Simulation summary

With r²SCAN+rVV10, we obtain for a film of monoclinic Ba2Bi2O5(100) on zircon-type CaCrO4(100) a work of separation of 0.642 J/m², a minimum atom–atom distance between film and substrate of 2.32 Å and an interface dipole (ID) of -0.634 eV.

Calculations on a film of monoclinic Cu2GeSe3(010) on cubic CdF2(110) with r²SCAN+rVV10 yield a work of separation of 0.911 J/m², a minimum atom–atom distance between film and substrate of 1.82 Å and an interface dipole (ID) of 0.883 eV.

With r²SCAN+rVV10, we obtain for a film of orthorhombic PbO(100) on tetragonal SnO2(101) a work of separation of 0.483 J/m², a minimum atom–atom distance between film and substrate of 2.94 Å and an interface dipole (ID) of -0.902 eV.

Calculations on a film of bcc Ta(100) on cubic TbHg(100) with r²SCAN+rVV10 yield a work of separation of 2.84 J/m², a minimum atom–atom distance between film and substrate of 3.02 Å and a contact potential of 0.523 eV.